First-principles data

BH₂ on F/Rh(111) at an F precoverage of 11.9 atoms/nm² (surface cell area 1.01 nm²) was studied in rev-vdW-DF2, where its d_min(B–Rh), adsorbate B to surface Rh equals 2.09 Å, its d_min(H–Rh), adsorbate H to surface Rh equals 1.67 Å and its longest B-H bond length in the adsorbate equals 1.42 Å.